DFT results

In experiments on HfS2 (P-3m1), the band gap is 1.96 eV (n-type). 1T-hafnium disulphide (P3̄m1) was studied in hybrid DFT (HSE06), where its calculated E_gap equals 1.64 eV.